When ordered MoS0.25Se1.75 in P3m1, no. 156 is calculated with r2SCAN+rVV10, the ΔEf is -0.53 eV/atom.
We ran GGA-PBEsol on LiBiS2 in R-3m and found that its ΔEf is -0.63 eV/atom.
When RbLiZnO2 in I-4m2 is calculated with PBEsol+D3, the ΔEf is -1.61 eV/atom.
We ran AM05 on ZnIn3PTe4 in P1, no. 1 (remark: doubtful: it includes the strain energy of another functional's geometry) and found that its ΔEf is -0.31 eV/atom.